Relaxed structures from a DFT study of these cases:
- interstitial F in CuAl2 (I4/mcm)
- interstitial F next to a vacancy of Cu in CuAl2 (I4/mcm)
- interstitial F next to a vacancy of Al in CuAl2 (I4/mcm)

They can include metastable forms and reference structures, such as a clean host or a free molecule. Learned potentials proposed many of the starting structures, and made any amorphous part.

A periodic cell (Al128Cu64F), relaxed in r2SCAN:
193
Lattice="-12.0028 0 -9.6007 0 12.0028 -9.6007 12.0028 0 -9.6007" pbc="T T T"
Al 0.981 9.983 -26.282
Al -2.034 11.036 -26.334
Al 0.958 8.044 -23.969
Al -0.958 9.96 -23.969
Al -3.961 11.048 -23.988
Al 2.059 11.061 -23.962
Cu 0.001 5.995 -22.78
Cu -3.007 9.003 -22.78
Cu 3.007 9.001 -22.78
Al 0.955 3.951 -21.595
Al -2.047 5.04 -21.594
Al -3.962 6.955 -21.594
Al 2.05 6.952 -21.59
Al -0.957 8.045 -21.589
Al 5.051 8.048 -21.595
Al -5.051 9.957 -21.595
Al 0.957 9.959 -21.589
Al 3.962 11.049 -21.594
Al -2.05 11.052 -21.59
Cu -0.001 5.999 -20.394
Cu -3.003 9.001 -20.394
Cu 3.003 9.003 -20.394
Al 0.961 2.042 -19.201
Al -0.955 3.951 -19.201
Al -3.963 5.039 -19.201
Al 2.045 5.044 -19.201
Al -2.052 6.95 -19.201
Al 3.958 6.957 -19.201
Al -5.051 8.047 -19.201
Al 0.955 8.047 -19.201
Al 6.96 8.042 -19.201
Al -6.96 9.963 -19.201
Al -0.955 9.957 -19.201
Al 5.051 9.957 -19.201
Al -3.958 11.047 -19.201
Al -9.921 11.084 -19.201
Al 2.052 11.055 -19.201
Al 8.023 11.051 -19.201
Cu 0.017 0 -17.984
Cu -3.005 2.998 -18
Cu 3.002 3.004 -18.001
Cu -6.004 5.997 -18
Cu -0.001 5.999 -18.009
Cu 5.998 6 -18.001
Cu -9.002 9.019 -17.984
Cu -3.003 9.001 -18.009
Cu 3.003 9.003 -18.009
Cu 9.002 8.985 -17.984
Al -3.95 0.949 -16.793
Al 2.046 0.96 -16.791
Al -0.959 2.042 -16.796
Al -5.046 3.956 -16.8
Al 0.955 3.951 -16.808
Al -2.047 5.04 -16.809
Al 3.961 5.041 -16.803
Al -8.053 5.052 -16.793
Al -3.962 6.955 -16.809
Al 2.05 6.952 -16.813
Al 8.042 6.956 -16.791
Al -6.96 8.044 -16.796
Al -0.957 8.045 -16.814
Al 5.051 8.048 -16.808
Al -5.051 9.957 -16.808
Al 0.957 9.959 -16.814
Al 6.96 9.961 -16.796
Al -8.042 11.048 -16.791
Al 3.962 11.049 -16.809
Al -2.05 11.052 -16.813
Al -9.968 6.968 -16.733
Al 11.021 8.021 -16.681
Cu 0.004 0.022 -15.57
Cu -3.003 3 -15.6
Cu 3.002 3 -15.603
Cu -6.002 5.999 -15.6
Cu 0.001 5.995 -15.623
Cu 6.002 6 -15.603
Cu -8.98 9.006 -15.57
Cu -3.007 9.003 -15.623
Cu 3.007 9.001 -15.623
Cu 8.98 8.998 -15.57
Al -2.046 0.96 -14.387
Al 3.962 0.961 -14.401
Al -5.046 2.045 -14.404
Al 6.957 2.045 -14.399
Al 0.961 2.052 -14.388
Al -0.961 3.949 -14.415
Al -6.957 3.956 -14.404
Al 5.046 3.956 -14.399
Al -9.956 5.041 -14.387
Al -3.962 5.04 -14.401
Al 2.046 5.041 -14.415
Al 8.041 5.04 -14.401
Al -2.059 6.943 -14.441
Al 9.944 6.943 -14.361
Al -8.042 6.956 -14.387
Al 3.961 6.956 -14.415
Al -5.053 8.041 -14.415
Al 0.958 8.044 -14.434
Al 6.95 8.041 -14.388
Al -6.95 9.963 -14.388
Al -0.958 9.96 -14.434
Al 5.053 9.963 -14.415
Al -3.961 11.048 -14.415
Al 2.059 11.061 -14.441
Cu -6.002 0.001 -13.199
Cu -0.001 0.006 -13.179
Cu 6.002 0.002 -13.202
Cu -9.001 3 -13.199
Cu -3.002 3.001 -13.199
Cu 3.003 3.001 -13.202
Cu 9 3 -13.202
Cu -6.001 6 -13.199
Cu -0.004 5.979 -13.232
Cu 6.001 5.999 -13.202
Cu -3.023 8.998 -13.232
Cu 3.023 9.006 -13.232
Al 2.034 6.968 -12.069
Al -0.981 8.021 -12.121
Al 0.981 9.983 -12.121
Al -2.034 11.036 -12.069
Al 8.053 0.949 -12.009
Al -3.961 0.96 -12
Al 2.047 0.961 -11.993
Al -6.956 2.046 -11.999
Al 5.046 2.046 -12.002
Al -0.955 2.051 -11.994
Al -5.046 3.956 -11.999
Al 0.959 3.959 -12.006
Al 6.956 3.956 -12.002
Al -8.042 5.041 -12
Al -2.046 5.041 -12.011
Al 3.95 5.052 -12.009
Al -3.961 6.956 -12.011
Al 5.043 8.044 -12.006
Al -5.043 9.961 -12.006
Al 3.961 11.048 -12.011
Cu -5.998 0.001 -10.801
Cu 0.001 0.002 -10.794
Cu 6.004 0.004 -10.803
Cu -9.001 3.004 -10.801
Cu -3.002 2.998 -10.801
Cu 3.005 3.004 -10.803
Cu 8.998 2.998 -10.803
Cu -6.004 6 -10.801
Cu -0.017 6.001 -10.818
Cu 5.999 5.997 -10.803
Cu -3.001 8.985 -10.818
Cu 3.001 9.019 -10.818
Al -8.029 0.973 -9.601
Al -2.045 0.958 -9.601
Al 3.963 0.962 -9.601
Al 9.954 0.979 -9.601
Al -5.047 2.047 -9.601
Al 6.956 2.046 -9.601
Al 0.955 2.05 -9.601
Al -6.955 3.955 -9.601
Al -0.961 3.959 -9.601
Al 5.047 3.955 -9.601
Al -3.974 5.028 -9.601
Al 2.049 5.023 -9.601
Al -2.082 6.92 -9.601
Al 3.979 6.953 -9.601
Al 1.253 7.749 -9.601
F 0 9.002 -9.601
Al -1.253 10.255 -9.601
Cu -5.998 0.001 -8.401
Cu 0.001 0.002 -8.408
Cu 6.004 0.004 -8.399
Cu -3.002 2.998 -8.401
Cu 3.005 3.004 -8.399
Cu -0.017 6.001 -8.383
Al -3.961 0.96 -7.202
Al 2.047 0.961 -7.208
Al -6.956 2.046 -7.202
Al 5.046 2.046 -7.199
Al -0.955 2.051 -7.208
Al -5.046 3.956 -7.202
Al 0.959 3.959 -7.195
Al -2.046 5.041 -7.191
Cu -6.002 0.001 -6.002
Cu -0.001 0.006 -6.022
Cu 6.002 0.002 -5.999
Cu -3.002 3.001 -6.002
Cu 3.003 3.001 -5.999
Cu -0.004 5.979 -5.969
Al -2.046 0.96 -4.814
Al 3.962 0.961 -4.801
Al 0.961 2.052 -4.814
Al -0.961 3.949 -4.787
Cu 0.004 0.022 -3.632
Al 2.046 0.96 -2.41
Al -0.959 2.042 -2.406
Cu 0.017 0 -1.217

A periodic cell (Al128Cu63F), relaxed in r2SCAN:
192
Lattice="-12.0028 0 -9.6007 0 12.0028 -9.6007 12.0028 0 -9.6007" pbc="T T T"
Cu -0.006 11.979 -27.583
Al 0.948 9.936 -26.358
Al -2.037 11.043 -26.391
Cu 0 11.993 -25.17
Al 0.956 8.046 -23.995
Al -0.959 9.953 -23.984
Al -3.952 11.045 -24.006
Al 2.049 11.04 -23.98
Cu -0.008 6.007 -22.803
Cu -3.006 8.999 -22.801
Cu 3.006 8.997 -22.783
Cu -5.999 11.999 -22.803
Cu 0 11.999 -22.786
Cu 5.996 12.001 -22.802
Al 0.931 3.971 -21.605
Al 2.037 6.96 -21.592
Al -0.962 8.053 -21.6
Al 5.059 8.053 -21.593
Al -5.047 9.949 -21.605
Al 0.959 9.955 -21.589
Al -8.032 11.012 -21.563
Al -2.046 11.043 -21.595
Al 3.959 11.047 -21.592
Cu -0.013 6.016 -20.401
Cu -3.006 8.997 -20.402
Cu 3.006 8.999 -20.391
Cu -5.986 11.99 -20.402
Al -0.99 3.97 -19.24
Al -3.961 5.039 -19.208
Al 2.029 5.033 -19.195
Al -2.054 6.955 -19.199
Al 3.957 6.955 -19.195
Al -5.048 8.038 -19.201
Al 0.956 8.051 -19.194
Al 6.975 8.06 -19.202
Al -6.96 9.944 -19.187
Al -0.96 9.957 -19.208
Al 5.051 9.959 -19.196
Al -3.95 11.041 -19.203
Al 2.048 11.047 -19.2
Al 8.064 11.06 -19.194
Al -9.948 10.95 -19.085
Al 0.897 2.163 -18.981
Cu -3.006 3.002 -18.008
Cu 3.016 2.983 -18.008
Cu -5.996 5.992 -17.998
Cu -0.003 6.004 -18
Cu 6.004 6.016 -18.002
Cu -8.984 8.946 -17.963
Cu -3.003 8.997 -18.002
Cu 3.002 9.004 -17.995
Cu 9.014 9.009 -18.002
Cu -5.995 11.995 -18
Al 2.049 0.914 -16.803
Al -0.951 2.031 -16.801
Al -5.043 3.95 -16.804
Al 0.953 3.97 -16.764
Al -2.048 5.044 -16.802
Al 3.953 5.04 -16.806
Al -3.958 6.96 -16.796
Al 2.044 6.958 -16.793
Al 8.045 6.966 -16.803
Al -6.947 8.03 -16.785
Al -0.958 8.05 -16.797
Al 5.044 8.053 -16.796
Al -5.043 9.952 -16.797
Al 0.953 9.96 -16.81
Al 6.963 9.959 -16.804
Al -8.039 11.023 -16.782
Al -2.05 11.043 -16.819
Al 3.957 11.048 -16.802
Cu -2.998 2.997 -15.607
Cu 2.999 2.989 -15.605
Cu -5.998 5.992 -15.597
Cu -0.004 6.008 -15.598
Cu 5.992 6.005 -15.605
Cu -8.993 8.982 -15.573
Cu -3 9.005 -15.6
Cu 2.997 9.005 -15.595
Cu 9.005 9.002 -15.602
Cu -6.002 11.993 -15.6
Cu 6.008 11.999 -15.604
Al -2.043 0.953 -14.392
Al 3.955 0.951 -14.399
Al -5.044 2.044 -14.409
Al 0.956 2.037 -14.399
Al 6.929 2.048 -14.422
Al -6.963 3.953 -14.396
Al -0.954 3.957 -14.4
Al 5.029 3.966 -14.403
Al -9.968 5.048 -14.406
Al -3.949 5.044 -14.407
Al 2.048 5.044 -14.397
Al 8.03 5.056 -14.418
Al -8.04 6.946 -14.381
Al -2.043 6.963 -14.398
Al 3.95 6.96 -14.398
Al 9.952 6.96 -14.405
Al -5.037 8.045 -14.399
Al 6.96 8.044 -14.407
Al 0.951 8.057 -14.386
Al -6.954 9.952 -14.388
Al -0.959 9.966 -14.412
Al 5.044 9.954 -14.4
Al -3.958 11.046 -14.396
Al 2.031 11.052 -14.401
Cu -9.02 3.016 -13.194
Cu -2.999 3.002 -13.208
Cu 2.997 2.997 -13.202
Cu 8.946 3.019 -13.239
Cu -5.987 6.004 -13.2
Cu 0.002 6 -13.201
Cu 5.992 6.007 -13.205
Cu -2.994 9.014 -13.2
Cu 3.002 8.996 -13.195
Cu -0.024 11.997 -13.22
Al -3.952 0.956 -12.009
Al 2.047 0.957 -11.996
Al 8.051 0.952 -12.025
Al -6.969 2.029 -12.007
Al -0.955 2.048 -12.002
Al 5.041 2.04 -12.003
Al -5.048 3.957 -12.008
Al 0.958 3.961 -12.001
Al 6.938 3.962 -12.015
Al 3.951 5.046 -12
Al 9.944 5.043 -12.015
Al -8.03 5.077 -12.01
Al -2.044 5.051 -12.006
Al -3.942 6.975 -12
Al 2.037 6.966 -11.993
Al 8.038 6.955 -12.002
Al 5.039 8.041 -11.995
Al -0.943 8.064 -12.009
Al -5.024 9.969 -11.992
Al 0.954 10.007 -11.991
Al -1.965 11.082 -11.988
Cu 0.002 0.002 -10.801
Cu 6.015 0 -10.801
F -10.953 1.049 -10.801
Cu -3.003 3.006 -10.812
Cu 3.002 3.002 -10.801
Cu 8.987 2.993 -10.82
Cu -8.933 3.07 -10.801
Cu -5.983 6.02 -10.801
Cu 0 6.015 -10.801
Cu 5.998 5.998 -10.801
Cu -2.968 9.035 -10.801
Cu 2.993 8.987 -10.781
Al -8.032 0.931 -9.597
Al -2.048 0.959 -9.613
Al 3.961 0.958 -9.601
Al 10.007 0.954 -9.611
Al -5.043 2.037 -9.61
Al 0.957 2.047 -9.606
Al 6.966 2.037 -9.609
Al -6.926 3.973 -9.591
Al -0.956 3.959 -9.61
Al 5.046 3.951 -9.602
Al 2.04 5.041 -9.599
Al -3.95 5.059 -9.609
Al 3.962 6.938 -9.587
Al -2.034 6.979 -9.609
Al 0.952 8.051 -9.577
Al -0.921 10.038 -9.613
Cu -0.004 0 -8.416
Cu 6 0.002 -8.401
Cu -3.005 3.006 -8.419
Cu 2.997 2.997 -8.399
Cu -0.002 5.996 -8.401
Al -3.957 0.956 -7.207
Al 2.037 0.956 -7.203
Al 8.057 0.951 -7.216
Al -6.955 2.035 -7.196
Al -0.963 2.049 -7.222
Al 5.044 2.048 -7.205
Al -5.056 3.963 -7.22
Al 0.951 3.955 -7.203
Al -2.051 5.049 -7.214
Al 3.966 5.029 -7.199
Al 2.048 6.929 -7.179
Al -0.957 8.044 -7.206
Cu -0.01 0 -6.032
Cu -3.021 3.009 -6.029
Cu 2.989 2.999 -5.996
Cu -0.009 6.001 -6.001
Al -2.067 0.948 -4.845
Al 3.97 0.953 -4.837
Al 0.914 2.049 -4.798
Al -0.98 3.964 -4.82
Al 2.163 0.897 -2.62
Al -1.052 2.055 -2.516

A periodic cell (Al127Cu64F), relaxed in r2SCAN:
192
Lattice="-12.0028 0 -9.6007 0 12.0028 -9.6007 12.0028 0 -9.6007" pbc="T T T"
Al -2.034 11.048 -26.408
Al 0.964 8.055 -24.007
Al -0.947 9.966 -24.007
Al -3.949 11.046 -24.001
Al 2.044 11.046 -24.001
Cu 0.001 6.016 -22.803
Cu -2.986 9.003 -22.803
Cu 3.002 9.003 -22.807
Cu -6 11.996 -22.799
Al 0.958 3.969 -21.603
Al -2.038 5.046 -21.6
Al -3.956 6.964 -21.6
Al 2.05 6.959 -21.605
Al -0.947 8.055 -21.598
Al -5.033 9.96 -21.603
Al 0.963 9.965 -21.606
Al 6.952 9.965 -21.596
Al 3.956 11.043 -21.604
Al -2.043 11.052 -21.605
Cu 0.005 6.009 -20.407
Cu -2.993 9.007 -20.407
Cu 3.005 9.001 -20.408
Cu -6.015 11.991 -20.402
Al -10.016 10.989 -19.305
Al 0.942 2.047 -19.2
Al -0.959 3.97 -19.199
Al 2.046 5.043 -19.206
Al -3.951 5.051 -19.195
Al -2.039 6.963 -19.201
Al 3.96 6.961 -19.206
Al -5.032 8.043 -19.199
Al 6.946 8.041 -19.184
Al 0.963 8.05 -19.206
Al -6.955 9.944 -19.2
Al -0.952 9.965 -19.206
Al 5.044 9.959 -19.204
Al -3.959 11.048 -19.206
Al 2.043 11.045 -19.216
Al 8.041 11.049 -19.194
Cu 0.005 0.006 -18.013
Cu -3.001 3.008 -17.997
Cu 2.993 2.992 -18.006
Cu -5.994 6.001 -17.997
Cu 0.004 6.004 -18.008
Cu 5.993 5.996 -17.997
Cu -8.996 9.007 -18.013
Cu -2.998 9.006 -18.008
Cu 3.011 9.008 -18.006
Cu 9.003 9.007 -17.989
Cu -6.01 11.995 -18.006
Al -3.947 0.956 -16.803
Al 2.042 0.952 -16.809
Al -0.952 2.049 -16.802
Al -5.042 3.96 -16.798
Al 0.954 3.964 -16.802
Al 6.953 3.952 -16.799
Al -2.037 5.048 -16.799
Al 3.961 5.035 -16.804
Al -8.046 5.055 -16.803
Al -9.956 6.968 -16.807
Al -3.954 6.965 -16.799
Al 2.061 6.953 -16.85
Al 8.044 6.957 -16.793
Al -6.953 8.05 -16.802
Al 5.044 8.046 -16.801
Al -0.942 8.06 -16.833
Al -11.024 9.981 -16.805
Al -5.038 9.956 -16.802
Al 0.965 9.967 -16.84
Al 6.961 9.955 -16.792
Al -8.05 11.044 -16.809
Al 3.964 11.048 -16.798
Al -2.049 11.063 -16.85
Cu 0.005 0.007 -15.607
Cu -2.999 2.997 -15.601
Cu 3.001 2.997 -15.606
Cu -6.005 6.003 -15.601
Cu 0 6.026 -15.598
Cu 6.006 5.998 -15.601
Cu -8.995 9.007 -15.607
Cu -2.976 9.002 -15.598
Cu 2.993 9.026 -15.592
Cu 9.017 9.005 -15.597
Cu 0.024 11.995 -15.592
Al -2.037 0.959 -14.405
Al 3.956 0.956 -14.404
Al -5.047 2.046 -14.398
Al 0.955 2.046 -14.406
Al 6.951 2.045 -14.4
Al -6.957 3.955 -14.398
Al -0.958 3.956 -14.401
Al 5.046 3.951 -14.4
Al -3.979 5.023 -14.405
Al 2.051 5.026 -14.396
Al 8.046 5.045 -14.4
Al -9.959 5.053 -14.4
Al -2.094 6.909 -14.438
Al 3.985 6.936 -14.408
Al -8.043 6.965 -14.405
Al 9.96 6.96 -14.405
Al 1.195 7.841 -14.393
Al -5.046 8.044 -14.401
Al 6.976 8.037 -14.402
Al -6.957 9.957 -14.406
Al 5.078 9.955 -14.417
Al -1.161 10.197 -14.393
Al -3.976 11.054 -14.396
Al 2.117 11.119 -14.39
F 0.105 9.108 -13.654
Cu 0.001 0.002 -13.206
Cu 5.992 0 -13.2
Cu -9.009 3.002 -13.199
Cu -3.005 2.992 -13.2
Cu 3 2.992 -13.2
Cu 8.991 3.014 -13.198
Cu -6.01 5.997 -13.2
Cu -0.004 5.985 -13.188
Cu 6.015 5.99 -13.198
Cu -3.017 8.998 -13.188
Cu 3.101 8.976 -13.199
Al -3.965 0.952 -11.999
Al 2.041 0.955 -12.003
Al 8.025 0.972 -11.994
Al -6.971 2.031 -11.992
Al -0.954 2.046 -12.002
Al 5.044 2.043 -12
Al 11.029 2.083 -11.988
Al -5.06 3.942 -12.002
Al 0.963 3.952 -11.995
Al 6.953 3.952 -11.997
Al -8.05 5.037 -11.999
Al -2.061 5.015 -11.99
Al 3.973 5.025 -11.994
Al -3.988 6.941 -11.99
Al 2.089 6.932 -11.961
Al -6.957 8.048 -12.002
Al 5.084 8.028 -11.988
Al 3.944 11.017 -12.004
Al -2.07 11.091 -11.961
Al -1.233 7.769 -11.928
Cu -0.001 0.004 -10.808
Cu 5.991 0 -10.794
Cu -9.013 2.987 -10.801
Cu -3.008 2.994 -10.797
Cu 3.001 2.99 -10.794
Cu 8.992 3.017 -10.794
Cu -6.008 5.994 -10.797
Cu 0.003 5.988 -10.779
Cu 6.018 5.992 -10.794
Cu -3.014 9.005 -10.779
Cu 3.022 8.968 -10.813
Al -8.075 0.927 -9.599
Al -2.041 0.96 -9.605
Al 3.953 0.952 -9.592
Al 9.953 0.971 -9.594
Al -5.054 2.038 -9.596
Al 0.957 2.043 -9.603
Al 6.957 2.045 -9.596
Al -6.964 3.948 -9.596
Al -0.961 3.945 -9.583
Al 5.046 3.956 -9.596
Al -3.989 5.013 -9.587
Al 2.047 5.04 -9.594
Al 3.972 6.953 -9.594
Al 0.959 8.059 -9.6
Al -0.943 9.961 -9.6
Al -2.094 6.908 -9.498
Cu 0.006 0.01 -8.405
Cu 6 0.001 -8.395
Cu -3.006 2.992 -8.396
Cu 3.002 2.999 -8.395
Cu 0.005 6.002 -8.388
Al -3.967 0.96 -7.203
Al 2.046 0.963 -7.197
Al -6.959 2.043 -7.213
Al -0.956 2.044 -7.2
Al 5.056 2.055 -7.2
Al 0.952 3.96 -7.191
Al -2.045 5.043 -7.192
Al -0.933 8.069 -7.208
Cu -6.006 0 -6.005
Cu 6.018 0.004 -6.002
Cu -3.004 3.005 -6
Cu 3.004 3.017 -6.002
Cu 0.003 6.016 -5.996
Al -2.066 0.984 -4.807
Al 4.004 1.003 -4.806
Al 0.953 2.077 -4.816
Al -0.965 3.976 -4.801
Cu -0.026 0.101 -3.598
Al 2.015 0.944 -2.403
Cu -0.034 0.021 -1.212

A periodic cell (Al128Cu63F), relaxed in r2SCAN:
192
Lattice="-12.0028 0 -9.6007 0 12.0028 -9.6007 12.0028 0 -9.6007" pbc="T T T"
Cu -0.015 11.999 -27.627
Al 0.938 9.953 -26.367
Al -2.035 11.044 -26.405
Al 0.952 8.042 -23.991
Al -0.961 9.958 -23.996
Al -3.958 11.044 -24.008
Al 2.039 11.045 -23.989
Cu -0.005 6 -22.802
Cu -3.004 8.998 -22.802
Cu 3 8.999 -22.789
Cu -0.003 12.001 -22.795
Al 0.946 3.968 -21.608
Al 2.044 6.947 -21.599
Al -0.962 8.037 -21.598
Al 0.949 9.95 -21.599
Al -5.026 9.953 -21.602
Al -2.051 11.047 -21.6
Al 3.959 11.047 -21.597
Cu -0.005 5.987 -20.397
Cu -3.005 8.995 -20.4
Cu 3.001 8.998 -20.404
Al -0.949 3.943 -19.185
Al -3.956 5.04 -19.199
Al 2.034 5.029 -19.196
Al 3.95 6.945 -19.205
Al -2.047 6.953 -19.198
Al 0.953 8.038 -19.207
Al 6.967 8.043 -19.2
Al -5.058 8.053 -19.194
Al -0.962 9.955 -19.209
Al 5.053 9.953 -19.209
Al -3.962 11.043 -19.198
Al 2.045 11.047 -19.212
Al 8.069 11.055 -19.201
Al 0.958 2 -19.131
Al -6.976 9.969 -19.138
Al -10.015 11.015 -19.075
Cu -3 2.998 -17.999
Cu 3.003 3.023 -17.964
Cu -6.001 6 -17.998
Cu -0.003 6.004 -17.995
Cu 6.002 6.002 -18
Cu -9.005 8.975 -17.963
Cu -3.004 9 -18.001
Cu 3 8.996 -18.018
Cu 9.009 9.003 -18.002
Cu 6.007 12.002 -18.022
Al 2.031 0.956 -16.774
Al -0.958 2.031 -16.802
Al 5.061 2.065 -16.757
Al -5.04 3.957 -16.803
Al 0.944 3.95 -16.79
Al 6.967 3.967 -16.8
Al -2.05 5.047 -16.799
Al 3.958 5.053 -16.786
Al -9.96 6.945 -16.78
Al -3.961 6.96 -16.803
Al 2.037 6.954 -16.807
Al 8.048 6.96 -16.8
Al -6.958 8.04 -16.784
Al -0.962 8.044 -16.799
Al 5.042 8.042 -16.812
Al 0.94 9.948 -16.835
Al -5.042 9.957 -16.786
Al 6.961 9.952 -16.815
Al -8.056 11.048 -16.771
Al -2.053 11.043 -16.814
Al 3.957 11.047 -16.831
Cu -0.007 0.001 -15.588
Cu -3.002 2.999 -15.6
Cu 2.997 3.008 -15.576
Cu -6.002 5.997 -15.598
Cu -0.003 6.002 -15.596
Cu 6.002 6.003 -15.6
Cu -9.002 8.994 -15.574
Cu -3.002 9.002 -15.6
Cu 2.991 8.985 -15.626
Cu 9.003 9 -15.602
Cu -5.999 12.001 -15.582
Cu -0.026 11.999 -15.626
Al 5.033 9.968 -14.469
Al 2.002 11.026 -14.497
Al -2.049 0.953 -14.396
Al 3.953 0.957 -14.388
Al -5.041 2.045 -14.414
Al 0.948 2.047 -14.39
Al 6.958 2.05 -14.398
Al -6.965 3.955 -14.403
Al -0.961 3.957 -14.399
Al 5.042 3.966 -14.39
Al -9.957 5.041 -14.404
Al -3.96 5.04 -14.398
Al 8.048 5.046 -14.401
Al 2.043 5.05 -14.393
Al -8.046 6.953 -14.389
Al -2.052 6.953 -14.401
Al 3.957 6.963 -14.404
Al 9.958 6.959 -14.404
Al -5.043 8.042 -14.399
Al 0.943 8.051 -14.399
Al 6.953 8.052 -14.408
Al -6.955 9.953 -14.389
Al -0.964 9.968 -14.401
Al -3.947 11.054 -14.39
Cu -6.003 0.018 -13.218
Cu 5.998 0.001 -13.196
Cu -9.001 2.984 -13.21
Cu -2.999 3 -13.2
Cu 3 3.004 -13.189
Cu 9.003 3.004 -13.206
Cu -6.003 6.002 -13.2
Cu -0.003 5.993 -13.2
Cu 6.004 6.006 -13.202
Cu -3.007 9.002 -13.203
Cu 2.98 9 -13.215
Cu -0.01 11.981 -13.17
F -9.014 0.009 -11.976
Al 8.065 0.949 -12.011
Al -3.962 0.96 -11.998
Al 2.046 0.955 -11.999
Al -0.958 2.045 -12
Al -6.931 2.078 -11.998
Al 5.055 2.051 -12
Al -5.034 3.971 -11.998
Al 0.955 3.961 -11.995
Al 6.967 3.962 -12.002
Al -8.046 5.033 -12
Al -2.047 5.049 -12
Al 9.961 5.035 -11.997
Al 3.95 5.059 -11.996
Al 8.05 6.949 -11.999
Al -3.955 6.958 -12.001
Al 2.03 6.974 -11.992
Al -6.952 8.047 -11.996
Al -0.976 8.032 -12.008
Al 5.043 8.028 -11.999
Al -5.032 9.964 -11.997
Al 0.893 9.96 -11.992
Al 4.245 10.758 -12.006
Al -1.992 11.049 -11.99
Cu -6.008 0.017 -10.782
Cu -0.002 -0.001 -10.807
Cu 6.019 0 -10.808
Cu -8.998 2.986 -10.781
Cu -2.999 3.005 -10.8
Cu 3.004 3.004 -10.805
Cu 9.017 2.991 -10.8
Cu -6.003 6.003 -10.799
Cu -0.002 6.011 -10.796
Cu 6.003 6.005 -10.797
Cu -2.992 9.012 -10.801
Cu 2.963 9.022 -10.78
Al 10.02 0.948 -9.611
Al -2.052 0.955 -9.609
Al 3.963 0.956 -9.613
Al -5.043 2.046 -9.59
Al 6.976 2.04 -9.613
Al 0.951 2.05 -9.611
Al -6.961 3.959 -9.587
Al -0.96 3.964 -9.602
Al 5.053 3.957 -9.607
Al -3.953 5.053 -9.602
Al 2.045 5.053 -9.602
Al -2.04 6.969 -9.603
Al 3.955 6.965 -9.593
Al 0.943 8.058 -9.578
Al -0.95 10.023 -9.613
Al -8.031 0.98 -9.477
Cu -5.982 0.004 -8.37
Cu -0.008 0.001 -8.421
Cu -3.002 3.003 -8.403
Cu 3 3.005 -8.419
Cu -0.002 5.999 -8.397
Al -3.95 0.96 -7.187
Al 2.039 0.955 -7.228
Al 8.065 0.95 -7.221
Al -0.961 2.044 -7.212
Al 5.056 2.055 -7.235
Al 0.953 3.955 -7.208
Al -2.045 5.044 -7.193
Al 3.964 5.044 -7.21
Al -0.954 8.049 -7.204
Cu 6.026 0.002 -6.032
Cu -3 3.003 -6.002
Cu 3.003 3.017 -6.025
Cu -0.003 5.999 -5.998
Al 3.973 0.969 -4.915
Al -2.036 0.953 -4.798
Al 0.967 2.014 -4.848
Al -0.942 3.938 -4.8
Al 1.685 1.215 -2.357
Al -0.98 2.002 -2.4
